Computed values

Formula  Symmetry  Theory  Remark  Result
RhSbSe4  C2/m  r²SCAN+rVV10  -  elastic constant (C44) 54.3 GPa; elastic constant (C55) 17.6 GPa; elastic constant (C66) 11.2 GPa; elastic constant (C15) -2.2 GPa; elastic constant (C25) -2.5 GPa; elastic constant (C35) -19.5 GPa
Ti2Rh5Ge  Pbam  r²SCAN  -  elastic constant (C44) 136 GPa; elastic constant (C55) 141 GPa; elastic constant (C66) 79.2 GPa
Ti6PtGa5  Immm  r²SCAN  -  elastic constant (C11) 190 GPa; elastic constant (C12) 110 GPa; elastic constant (C13) 98.4 GPa; elastic constant (C22) 202 GPa; elastic constant (C23) 100 GPa; elastic constant (C33) 193 GPa
Y4AuC2Bi  P-6m2  r²SCAN  -  elastic constant (C11) 152 GPa; elastic constant (C12) 56.9 GPa; elastic constant (C13) 54.6 GPa; elastic constant (C33) 143 GPa; elastic constant (C44) 42.1 GPa
Sb3Se2  R-3m  r²SCAN+rVV10  elastically unstable  elastic constant (C11) 71.4 GPa; elastic constant (C12) 41.4 GPa; elastic constant (C13) 34.6 GPa; elastic constant (C33) 59.0 GPa; elastic constant (C44) -6.7 GPa; elastic constant (C14) 2.0 GPa
Mn3Co4Sb  I4/mmm  r²SCAN  -  elastic constant (C11) 356 GPa; elastic constant (C12) 75.2 GPa; elastic constant (C13) 144 GPa; elastic constant (C33) 289 GPa; elastic constant (C44) 146 GPa; elastic constant (C66) 72.8 GPa
SrNi6Si4  P-6m2  r²SCAN  -  elastic constant (C11) 252 GPa; elastic constant (C12) 125 GPa; elastic constant (C13) 114 GPa; elastic constant (C33) 257 GPa; elastic constant (C44) 77.9 GPa
SrZnOS  P63mc  r²SCAN  -  elastic constant (C11) 121 GPa; elastic constant (C12) 54.0 GPa; elastic constant (C13) 47.3 GPa; elastic constant (C33) 96.6 GPa; elastic constant (C44) 35.6 GPa
Sc6GeP2Te3  C2/m  r²SCAN  -  elastic constant (C44) 72.6 GPa; elastic constant (C55) 49.3 GPa; elastic constant (C66) 43.9 GPa; elastic constant (C15) 13.7 GPa; elastic constant (C25) -7.4 GPa; elastic constant (C35) -5.7 GPa
Y5MgZn6  Immm  r²SCAN  -  elastic constant (C11) 115 GPa; elastic constant (C12) 41.7 GPa; elastic constant (C13) 29.0 GPa; elastic constant (C22) 102 GPa; elastic constant (C23) 44.9 GPa; elastic constant (C33) 111 GPa
Ga3Ge  Fm-3m  r²SCAN  elastically unstable  elastic constant (C11) 51.7 GPa; elastic constant (C12) 63.8 GPa; elastic constant (C44) 4.9 GPa
RbK5Br6  C2/m  r²SCAN+rVV10  -  elastic constant (C46) 7.1 GPa
Ba3Se4I2  C2/c  r²SCAN+rVV10  -  elastic constant (C11) 48.3 GPa; elastic constant (C12) 24.8 GPa; elastic constant (C13) 23.0 GPa; elastic constant (C22) 50.6 GPa; elastic constant (C23) 22.0 GPa; elastic constant (C33) 39.4 GPa
MgIrGa  I4mm  r²SCAN  elastically unstable  elastic constant (C11) 163 GPa; elastic constant (C12) 168 GPa; elastic constant (C13) 89.1 GPa; elastic constant (C33) 133 GPa; elastic constant (C44) 114 GPa; elastic constant (C66) 94.6 GPa
NiPdGaF6  C2/c  r²SCAN+U  -  elastic constant (C46) -2.9 GPa
TiCrB4  Immm  r²SCAN  -  elastic constant (C11) 635 GPa; elastic constant (C12) 90.7 GPa; elastic constant (C13) 109 GPa; elastic constant (C22) 657 GPa; elastic constant (C23) 87.1 GPa; elastic constant (C33) 382 GPa
Ba2Sr3Ge3Si4  P-62m  r²SCAN  -  elastic constant (C11) 91.9 GPa; elastic constant (C12) 28.8 GPa; elastic constant (C13) 22.6 GPa; elastic constant (C33) 93.6 GPa; elastic constant (C44) 29.3 GPa
Ba6As2PN  P21/c  r²SCAN+rVV10  -  elastic constant (C46) 2.0 GPa
MgPtZn  Imma  r²SCAN  -  elastic constant (C44) 71.2 GPa; elastic constant (C55) 62.6 GPa; elastic constant (C66) 37.6 GPa
HfIrAl5  P4/mmm  r²SCAN  -  elastic constant (C11) 253 GPa; elastic constant (C12) 46.7 GPa; elastic constant (C13) 82.1 GPa; elastic constant (C33) 245 GPa; elastic constant (C44) 74.5 GPa; elastic constant (C66) 59.6 GPa
Sc2IrCuIn4  Amm2  r²SCAN  -  elastic constant (C44) 35.9 GPa; elastic constant (C55) 56.4 GPa; elastic constant (C66) 75.4 GPa
Gd3TaO7  P-1  r²SCAN  -  elastic constant (C44) 78.2 GPa; elastic constant (C55) 93.7 GPa; elastic constant (C66) 84.8 GPa; elastic constant (C14) 5.5 GPa; elastic constant (C15) -3.4 GPa; elastic constant (C16) 3.2 GPa
LaNiCu  P-6m2  r²SCAN  -  elastic constant (C11) 114 GPa; elastic constant (C12) 97.2 GPa; elastic constant (C13) 59.6 GPa; elastic constant (C33) 95.5 GPa; elastic constant (C44) 18.5 GPa
La2PdAg3  Pmm2  r²SCAN  elastically unstable  elastic constant (C44) -3.9 GPa; elastic constant (C55) 17.9 GPa; elastic constant (C66) 18.2 GPa